Compound  Symmetry  Case  Theory  Energy of substitution [eV]
Co2FeSi  Fm-3m  Sb substituting for Si, 1 in 8  PBEsol  2.35
AuLiP₂  Cc  Cu-on-Au substitution (CuAu), 1 in 10  HSE06  0.45
Ge₆PbSi₅  P3m1  Bi-on-Ge substitution (BiGe) (site 2 of 6), 1 in 18  r2SCAN  1.21
Cu₉LaSr₂  C2/m  Li-on-Cu substitution (LiCu) (site 3 of 3), 1 in 27  PBEsol  0.20